DFT results

layered hexagonal (held flat) AlN with Mg on 12.5% of the cation sites and Zr on 12.5% of the cation sites, with the dopants confined to every second basal plane, no external stress, supercell composition Al36Mg6Zr6N48 by GGA-PBEsol (remark: not checked against measurements) -> lattice parameter a 3.397 angstrom, unit-cell dimension along the c axis 4.270 angstrom
Ge, Hg_{Ge}, lowest-energy configuration for each charge state by HSE (remark: the spin is unsure) -> relaxation volume of the defect with charge 0 10.6 Å³, biaxial strain coefficient of the formation energy, (001) plane, tensile strain positive, charge state q = 0 -62 meV/%, dE_f/dε for uniaxial stress ∥ [110] (ε > 0 in tension, q = 0, min. over orientations) -57 meV/%, maximum ∂E_form/∂ε over orientations, uniaxial tension along [110] with lateral relaxation, charge state 0 -4 meV/%
bulk LaCl3 crystal (P63/m), etch reaction LaCl3(s) + PF3(g) → LaCl3(PF3)(g) by r²SCAN+rVV10 -> energy of the overall reaction per atom removed 2.98 eV
[Ca(C4H5O6)(H2O)7]+ (solvent: water), square antiprismatic, singlet, ligand bound by 1 carboxyl O, protonated at alcohol O ×2 and carboxyl O; ligand, in any protonation state: L-tartrate by ωB97M-V/SMD//B3LYP-D4 with no outer waters -> HOMO energy level (E_HOMO) -10.172 eV, lowest unoccupied MO energy (orbital may be spatially diffuse) 0.407 eV, ΔG_solv (implicit solvent) -421.4 kJ mol⁻¹, μ (center-of-mass origin) 25.09 D
2H-phase WSe2 (P63/mmc) with 4.17% Sn-for-W substitution (dopant concentration 6.7×10²⁰ cm⁻³), bulk layered structure, periodic neutral dopants, host r2SCAN+rVV10 lattice, Wyckoff site symmetry -6m2, SOC off by TASK on r²SCAN+rVV10 geometries (remark: not checked against measurements; another form is close in energy, and other methods may prefer it; the valence band edge is ill-defined) -> ΔE_VBM (doped − undoped, lowest sublevel, minority spin) -0.218 eV, spectral weight of the lowest VBM-derived level (minority spin) 54 %, energy shift on doping of the second-lowest component of the split valence band maximum in the minority-spin channel 0.071 eV, spectral weight of the second-lowest-energy component of the split valence band maximum in the minority-spin channel 33 %
lone tantalum adatom on a hexagonal BN monolayer by rev-vdW-DF2 (remark: the same calculation in r2SCAN+rVV10 missed its lab check on barriers; a closer site of lower spin may have been missed; functionals disagree on its spin) -> adatom migration barrier for hopping in the most favorable direction 0.086 eV
F-43m CdTe host with bromine incorporated at 6.25% of the tellurium lattice positions (9.0×10²⁰ cm⁻³), regular array of uncharged dopant atoms, r2SCAN+rVV10-optimized cell of the undoped host, spin-orbit effects omitted by TASK on r²SCAN geometries (remark: not checked against measurements) -> M_rms·V_cell for dopant scattering of electrons (q = 0.96 Å⁻¹, states 1.06 eV from Ec) 68 eV Å³
Ga on Al's site near the interface of Al2O3 on Al0.25Ga0.75N(0001), 4.8 Å into the amorphous Al2O3 from interface 1, the Ga face, (0001), of Al0.25Ga0.75N against Al2O3, at a site bonded to 4 O by TASK (remark: one site in one model; the same calculation in HSE06 missed its lab check) -> effective correlation energy U_eff at charge state -1 -0.32 eV
interstitial H in non-crystalline In-Sn oxide of metal ratio In:Sn = 5:1, q = -1, d(H–In) = 1.92 Å, 1.96 Å, d_min(H···O) = 2.26 Å by r²SCAN (remark: a learned potential made the glass; this method's wavenumbers just missed their lab check) -> highest harmonic vibrational frequency of H 1240 1/cm, net atomic charge of H from Bader analysis -0.42 e
halite-structure MgO with 2 Zr and 2 vacancies on the Mg sublattice per 16 formula units, most stable configuration found, cell and ions fully relaxed, C2/m symmetry by DD-PBE0 on r²SCAN+rVV10 geometries (remark: not checked against measurements) -> calculated Eg 6.68 eV
vitreous As2Se3, one HF molecule, at one supercell's bottleneck, with a closest H–Se contact of 2.14 Å and its centre 1.81 Å from the nearest atom of the empty host by r²SCAN+rVV10 (remark: a learned potential made the glass; a lower path may be missing) -> length of the jump through the saddle point 3.5 angstrom, largest net atomic displacement in the glass network on barrier crossing 0.9 angstrom, single-jump Ea from the less stable side (coarser settings) 0.16 eV, single-hop migration barrier from the deeper site (coarser settings) 0.36 eV
hydroxyl-terminated bixbyite Y2O3(111) with 3.1 bridging OH groups per square nanometer, C atom (in C2H6Al; bonded to 3 H and Al; C-Al 1.97 Å) of the adsorbed product of the step O-H* + AlMe3 → O-AlMe2* + CH4, surface coverage 0.52 nm⁻² by r²SCAN ΔSCF on r²SCAN+rVV10 geometries (remark: not checked against measurements; the product may have lower forms) -> shift in C 1s binding energy from that of C bonded to 3 H and Al in gaseous trimethylaluminum (TMA) -2.48 eV, initial-state C 1s CLS (ref.: C bonded to 3 H and Al in gas-phase TMA, AlMe3) -1.52 eV, C 1s CLS final-state contribution (ref. C bonded to 3 H and Al, gaseous TMA) -0.96 eV
α-Al2O3, Zr_{Al}-Zr_{Al} complex, charge -1, spin 1/2, about Ci symmetry, nucleus: O with 3 Al at 1.82 to 2.11 Å and 1 Zr at 2.15 Å, 2.15 Å from the atom with the most spin, mean of 2 alike by HSE -> ¹⁷O A_iso -2.51 MHz, electron–nuclear dipolar coupling constant T for ¹⁷O (A∥ = A_iso + 2T) -3.92 MHz, quadrupolar coupling constant χ of oxygen-17 2.84 MHz, η 0.59, Voronoi spin population of the atom 0.045 electrons, integrated p spin density inside the atomic PAW sphere 0.012 electrons
ZnO, As_{O}, total spin moment of 1 μB in the +2 charge state and 2 μB in the +1 charge state, with a metastable structure in the +2 charge state by r²SCAN + one-dimensional multiphonon theory with HSE06 coupling (remark: one charge is never the lowest (negative U); one charge would lose its carrier to a band; from an extrapolated curve; other routes probably dominate; such values missed their lab check badly, and real capture can be far faster) -> direct multiphonon electron capture cross-section at 300 K, charge state +2 6.7e-23 cm²
LiF(100), reaction Li(OH)* → Li vacancy + Li(OH)(g) at a top Li atom (originally bonded to 5 F), 1.18 nm² cell by ωB97M-V//r²SCAN+rVV10 (remark: not checked against measurements) -> energy required for desorption of the etch product 3.85 eV
F2 on a chlorinated rutile TiO2(110) slab with 2.6 terminal and 2.6 bridging Cl per square nanometre, coverage 0.87 per nm², reacted: split into 2 × F (on Ti), 1 F-F bond opened by HSE06-D3//r²SCAN+rVV10 (remark: not checked against measurements; depends on the slab's thickness; other products may be lower) -> adsorption energy of the reacted state relative to the gas-phase molecule (negative if exothermic) -5.03 eV
loss of one H atom from adsorbed CH3CH2OH to the Ru(0001) surface, leaving CH3CH2O* and H*, at an oxygen precoverage of 9.8 atoms per nm², lateral cell area: 1.02 nm² by RPBE//rev-vdW-DF2 (remark: not checked against measurements) -> reaction energy with each species adsorbed separately 0.57 eV
alpha-quartz SiO2 (P3221), Cd on Si's site, charge +2, spin 2, about C2 symmetry, nucleus: Si with 4 O at 1.60 to 1.63 Å, 3.59 Å from the atom with the most spin, mean of 2 alike by r²SCAN on HSE06 geometries (remark: a lower, rearranged state exists; the ground state is unsure) -> Voronoi spin population of the atom -0.001 electrons
a-SiOₓ (x = 1.5, Si44O66 model), one triplet O2 molecule, at one cell's bottleneck, in a ring of 6 Si and 6 O atoms, centred 1.99 Å from the nearest atom of the undisturbed glass, closest contact O to O 2.37 Å by r²SCAN+rVV10 (remark: the glass is a bond-switching model; the search can miss sites where the gas takes an electron or reacts) -> length of the jump through the saddle point 6.7 angstrom, largest net atomic displacement in the glass network on barrier crossing 0.1 angstrom, single-jump Ea from the less stable side (coarser settings) 1.38 eV, single-hop migration barrier from the deeper site (coarser settings) 1.39 eV
wurtzite Al0.75Sc0.25N doped with O (6.25% of anion sites), charge-compensated by cation vacancies (2.08% of cation sites), (0001) film biaxially strained by -3%, one Al35Sc12N45O3 SQS, P reversal in 48 f.u., lowest path found, path unconstrained by r²SCAN (remark: not checked against measurements) -> polarization reversal barrier 76.0 meV per formula unit
the reaction Ir(CH2CHCH2)(CO)3* → Ir(CH2CHCH2)(CO)2* + CO* on Ir(111) precovered with 5.6 CO per nm², 1.61 nm² cell by optB88-vdW//rev-vdW-DF2 (remark: the same calculation in rev-vdW-DF2 missed its lab check on clean surfaces' barriers; the barrier may be far too high, as the path may not begin at the reactant's lowest pose; the clean surface's value is doubtful; it binds differently on the clean surface) -> change in transition-state energy from the clean surface, with both energies relative to the gas 1.47 eV
TaN (No. 189), Ar_{i}, lowest-energy site, Ar coordinated by 4 Ta and 6 N, relative to Ar gas by r²SCAN+rVV10 on rescaled r²SCAN geometries (remark: not checked against measurements; the small cell strains the interstitial, raising its energy) -> E_sol (no ZPE) 13.13 eV, ZPE-corrected solution energy (ZPE from r2SCAN) 13.21 eV
antipolar orthorhombic (Pbca) HfO2 with N on 1.56% of the anion sites and H on 1.56% of the anion sites, stress-free, Hf32O62NH cell by LDA (remark: not checked against measurements) -> energy above the polar orthorhombic phase (Pca2_1) -17.2 meV per formula unit
otherwise clean Si(001)-(2×1) surface, band of the symmetric Si-H stretch of SiH2 bonded to two Ge (one mode per cell) at the reacting site before the step SiH2* → SiH* + H* (bridging neighbouring atoms of two dimers in one row (Ge and Ge)), A_cell = 2.4 nm² by rev-vdW-DF2 (remark: not checked against measurements) -> infrared intensity per cell for polarization perpendicular to the surface 36 km/mol